Simulation summary

- Al self-interstitial diffusion along a grain boundary in CsCl-type IrAl (Σ3 symmetric tilt, plane (112), axis [1-10]): DFT-PBEsol (remark: not checked against measurements; a path might leave an antisite behind; may depend on the cell's width) migration barrier in the easiest direction minus the bulk's, plus the segregation energy -2.29 eV